Simulation summary

Zr-doped layered hexagonal AlN with charge-compensating cation vacancies (Zr on 6.25%, vacancies on 2.08% of cation sites), layers held flat, ε$_{xx}$ = ε$_{yy}$ = +3% referred to the wurtzite phase's (0001) plane, one SQS realization, Al$_{44}$Zr$_{3}$N$_{48}$
functional: r2SCAN meta-GGA
remark: not checked against measurements
total energy difference with respect to the wurtzite-phase film: 149.5 meV per formula unit

planar-constrained hexagonal h-AlN with 16.7% of the cations replaced by Zn and 16.7% by Hf, ε$_{xx}$ = ε$_{yy}$ = +3% referred to the wurtzite phase's (0001) plane, one SQS realization, Al$_{32}$Zn$_{8}$Hf$_{8}$N$_{48}$
functional: r2SCAN meta-GGA
remark: not checked against measurements
total energy difference with respect to the wurtzite-phase film: 155.2 meV per formula unit

planar-constrained hexagonal h-AlN with 8.33% of the cations replaced by Ca and 8.33% by Hf, ε$_{xx}$ = ε$_{yy}$ = +1% referred to the wurtzite phase's (0001) plane, one SQS realization, Al$_{40}$Ca$_{4}$Hf$_{4}$N$_{48}$
functional: DFT (PBEsol)
remark: not checked against measurements
total energy difference with respect to the wurtzite-phase film: 256.8 meV per formula unit

layered hexagonal ZnO alloyed with Be (25% of the cation sublattice), flat layers imposed, ε$_{xx}$ = ε$_{yy}$ = -3% referred to the wurtzite phase's (0001) plane, one SQS realization, Zn$_{36}$Be$_{12}$O$_{48}$
functional: r2SCAN+rVV10
remark: not checked against measurements
total energy difference with respect to the wurtzite-phase film: 301.1 meV per formula unit

planar-constrained hexagonal h-GaN with 8.33% of the cations replaced by Zn and 8.33% by Zr, ε$_{xx}$ = ε$_{yy}$ = +2% referred to the wurtzite phase's (0001) plane, one SQS realization, Ga$_{40}$Zn$_{4}$Zr$_{4}$N$_{48}$
functional: DFT (PBEsol)
remark: not checked against measurements
total energy difference with respect to the wurtzite-phase film: 337.2 meV per formula unit

planar-constrained hexagonal h-GaN with 16.7% of the cations replaced by Ca and 16.7% by Ti, ε$_{xx}$ = ε$_{yy}$ = +2% referred to the wurtzite phase's (0001) plane, one SQS realization, Ga$_{32}$Ca$_{8}$Ti$_{8}$N$_{48}$
functional: HSE06 on r2SCAN+rVV10 geometries
remark: not checked against measurements
total energy difference with respect to the wurtzite-phase film: 300.7 meV per formula unit

Si-doped layered hexagonal Al$_{0.75}$Sc$_{0.25}$N with charge-compensating cation vacancies (Si on 6.25%, vacancies on 2.08% of cation sites), layers held flat, ε$_{xx}$ = ε$_{yy}$ = +3% referred to the wurtzite phase's (0001) plane, one SQS realization, Al$_{32}$Sc$_{12}$Si$_{3}$N$_{48}$
functional: DFT-LDA
remark: not checked against measurements
total energy difference with respect to the wurtzite-phase film: 79.1 meV per formula unit

layered hexagonal GaN alloyed with Gd (33.3% of the cation sublattice), flat layers imposed, ε$_{xx}$ = ε$_{yy}$ = -1% referred to the wurtzite phase's (0001) plane, one SQS realization, Ga$_{32}$Gd$_{16}$N$_{48}$
functional: HSE06 on r2SCAN+rVV10 geometries
remark: not checked against measurements
total energy difference with respect to the wurtzite-phase film: 380.7 meV per formula unit